First-principles data

single gas-phase pair of neutral K and Rb atoms, lowest electronic state found, relative to the separate atoms
functional: scalar-relativistic LDA
remark: not checked against measurements
interaction energy (3.25 Å apart): -0.445 eV
interaction energy (3.5 Å apart): -0.578 eV

an isolated pair of neutral Mn and Zn atoms, lowest electronic state found, relative to the separate atoms
functional: scalar-relativistic MP2
remark: not checked against measurements
interaction energy (0.6 Å apart): 635.8 eV
interaction energy (0.7 Å apart): 366.1 eV
interaction energy (0.8 Å apart): 223.7 eV
interaction energy (0.9 Å apart): 140.2 eV
interaction energy (1 Å apart): 87.51 eV
interaction energy (1.1 Å apart): 56.51 eV

an isolated pair of neutral Nb and Bi atoms, lowest electronic state found, relative to the separate atoms
functional: scalar-relativistic r2SCAN
remark: not checked against measurements; lacks spin-orbit coupling, which matters here
interaction energy (1.1 Å apart): 198.4 eV
interaction energy (1.2 Å apart): 133.6 eV
interaction energy (1.3 Å apart): 90.82 eV
interaction energy (1.4 Å apart): 61.72 eV
interaction energy (1.5 Å apart): 41.62 eV
interaction energy (1.6 Å apart): 27.35 eV

an isolated pair of neutral Na and Rb atoms, lowest electronic state found, relative to the separate atoms
functional: scalar-relativistic LDA
remark: not checked against measurements
interaction energy (3 Å apart): -0.602 eV

single gas-phase pair of neutral N and W atoms, lowest electronic state found, relative to the separate atoms
functional: scalar-relativistic CCSD(T)
remark: not checked against measurements
interaction energy (0.2 Å apart): 8162.7 eV
interaction energy (0.25 Å apart): 4983.6 eV
interaction energy (0.3 Å apart): 3244.0 eV
interaction energy (0.35 Å apart): 2176.1 eV
interaction energy (0.4 Å apart): 1497.6 eV
interaction energy (0.45 Å apart): 1060.6 eV

single gas-phase pair of neutral Ne and As atoms, lowest electronic state found, relative to the separate atoms
functional: scalar-relativistic CCSD(T)
remark: not checked against measurements
interaction energy (0.15 Å apart): 10969.4 eV
interaction energy (0.2 Å apart): 6329.3 eV
interaction energy (0.25 Å apart): 4053.4 eV
interaction energy (0.3 Å apart): 2663.5 eV
interaction energy (0.35 Å apart): 1806.0 eV
interaction energy (0.4 Å apart): 1263.6 eV

an isolated pair of neutral Re and Pb atoms, lowest electronic state found, relative to the separate atoms
functional: scalar-relativistic MP2
remark: not checked against measurements; lacks spin-orbit coupling, which matters here
interaction energy (1.2 Å apart): 150.9 eV
interaction energy (1.3 Å apart): 99.57 eV
interaction energy (1.4 Å apart): 66.02 eV
interaction energy (1.6 Å apart): 28.93 eV
interaction energy (1.8 Å apart): 11.86 eV
interaction energy (2 Å apart): 4.037 eV

single gas-phase pair of neutral Cl and Kr atoms, lowest electronic state found, relative to the separate atoms
functional: scalar-relativistic MP2
remark: not checked against measurements
interaction energy (2.6 Å apart): 0.276 eV
interaction energy (2.8 Å apart): 0.108 eV

single gas-phase pair of neutral Mg and Lu atoms, lowest electronic state found, relative to the separate atoms
functional: scalar-relativistic Hartree-Fock
remark: not checked against measurements
interaction energy (0.6 Å apart): 675.6 eV
interaction energy (0.7 Å apart): 391.4 eV
interaction energy (0.8 Å apart): 242.0 eV
interaction energy (0.9 Å apart): 158.7 eV
interaction energy (1 Å apart): 107.6 eV
interaction energy (1.1 Å apart): 73.93 eV

single gas-phase pair of neutral Cu and Kr atoms, lowest electronic state found, relative to the separate atoms
functional: scalar-relativistic LDA
remark: not checked against measurements
interaction energy (2 Å apart): 0.537 eV
interaction energy (2.2 Å apart): -0.013 eV
interaction energy (2.4 Å apart): -0.171 eV
interaction energy (2.6 Å apart): -0.194 eV

single gas-phase pair of neutral Si and Hg atoms, lowest electronic state found, relative to the separate atoms
functional: scalar-relativistic CCSD(T)
remark: not checked against measurements
interaction energy (1.8 Å apart): 3.801 eV
interaction energy (2 Å apart): 1.112 eV
interaction energy (2.2 Å apart): 0.020 eV
interaction energy (2.4 Å apart): -0.390 eV

single gas-phase pair of neutral Cr and Ru atoms, lowest electronic state found, relative to the separate atoms
functional: scalar-relativistic PBE0
remark: not checked against measurements
interaction energy (0.25 Å apart): 10756.4 eV
interaction energy (0.3 Å apart): 7029.1 eV
interaction energy (0.35 Å apart): 4698.7 eV
interaction energy (0.4 Å apart): 3277.4 eV
interaction energy (0.45 Å apart): 2350.2 eV
interaction energy (0.5 Å apart): 1723.7 eV

an isolated pair of neutral Tc and Ir atoms, lowest electronic state found, relative to the separate atoms
functional: scalar-relativistic r2SCAN
remark: not checked against measurements
interaction energy (0.8 Å apart): 672.8 eV
interaction energy (0.9 Å apart): 396.3 eV
interaction energy (1 Å apart): 236.3 eV

an isolated pair of neutral V and Cu atoms, lowest electronic state found, relative to the separate atoms
functional: scalar-relativistic r2SCAN
remark: not checked against measurements
interaction energy (0.5 Å apart): 1131.5 eV
interaction energy (0.6 Å apart): 584.3 eV
interaction energy (0.7 Å apart): 325.4 eV

neutral Sn atom interacting with a second neutral Sn atom in vacuum, lowest electronic state found, relative to the separate atoms
functional: scalar-relativistic Hartree-Fock
remark: not checked against measurements
interaction energy (0.35 Å apart): 9300.4 eV
interaction energy (0.4 Å apart): 6477.2 eV
interaction energy (0.45 Å apart): 4716.1 eV
interaction energy (0.5 Å apart): 3517.0 eV
interaction energy (0.6 Å apart): 2006.0 eV
interaction energy (0.7 Å apart): 1168.1 eV

an isolated pair of neutral He and Ni atoms, lowest electronic state found, relative to the separate atoms
functional: scalar-relativistic LDA
remark: not checked against measurements
interaction energy (0.25 Å apart): 761.3 eV
interaction energy (0.3 Å apart): 489.4 eV
interaction energy (0.35 Å apart): 326.1 eV
interaction energy (0.4 Å apart): 224.6 eV
interaction energy (0.45 Å apart): 159.3 eV
interaction energy (0.5 Å apart): 115.8 eV

an isolated pair of neutral Li and Mg atoms, lowest electronic state found, relative to the separate atoms
functional: scalar-relativistic MP2
remark: not checked against measurements
interaction energy (1.2 Å apart): 9.140 eV
interaction energy (1.3 Å apart): 7.218 eV
interaction energy (1.4 Å apart): 5.780 eV
interaction energy (1.5 Å apart): 4.651 eV
interaction energy (1.6 Å apart): 3.742 eV
interaction energy (1.8 Å apart): 2.418 eV

single gas-phase pair of neutral O and S atoms, lowest electronic state found, relative to the separate atoms
functional: scalar-relativistic ωB97M-V
remark: not checked against measurements
interaction energy (0.35 Å apart): 864.8 eV
interaction energy (0.4 Å apart): 615.4 eV
interaction energy (0.45 Å apart): 453.4 eV
interaction energy (0.5 Å apart): 344.8 eV
interaction energy (0.6 Å apart): 213.3 eV
interaction energy (0.7 Å apart): 123.8 eV

single gas-phase pair of neutral Rb and Nb atoms, lowest electronic state found, relative to the separate atoms
functional: scalar-relativistic Hartree-Fock
remark: not checked against measurements
interaction energy (1.3 Å apart): 64.93 eV
interaction energy (1.4 Å apart): 44.93 eV
interaction energy (1.5 Å apart): 31.43 eV
interaction energy (1.6 Å apart): 22.15 eV
interaction energy (1.8 Å apart): 11.21 eV
interaction energy (2 Å apart): 5.846 eV

single gas-phase pair of neutral F and Al atoms, lowest electronic state found, relative to the separate atoms
functional: scalar-relativistic LDA
remark: not checked against measurements
interaction energy (1.4 Å apart): -6.530 eV

an isolated pair of neutral Rb and Hf atoms, lowest electronic state found, relative to the separate atoms
functional: scalar-relativistic MP2
remark: not checked against measurements; lacks spin-orbit coupling, which matters here
interaction energy (3 Å apart): 0.477 eV

an isolated pair of neutral Kr and Cs atoms, lowest electronic state found, relative to the separate atoms
functional: scalar-relativistic MP2
remark: not checked against measurements
interaction energy (0.4 Å apart): 5375.4 eV
interaction energy (0.45 Å apart): 3823.5 eV
interaction energy (0.5 Å apart): 2823.4 eV
interaction energy (0.6 Å apart): 1651.7 eV
interaction energy (0.7 Å apart): 996.4 eV
interaction energy (0.8 Å apart): 610.4 eV

an isolated pair of neutral Si and Mn atoms, lowest electronic state found, relative to the separate atoms
functional: scalar-relativistic MP2
remark: not checked against measurements; less sure, as one determinant describes the pair poorly
interaction energy (1.1 Å apart): 36.19 eV
interaction energy (1.2 Å apart): 23.93 eV
interaction energy (1.3 Å apart): 15.16 eV

neutral W atom interacting with a second neutral W atom in vacuum, lowest electronic state found, relative to the separate atoms
functional: scalar-relativistic r2SCAN
remark: not checked against measurements; lacks spin-orbit coupling, which matters here
interaction energy (1.8 Å apart): -1.674 eV
interaction energy (2 Å apart): -3.509 eV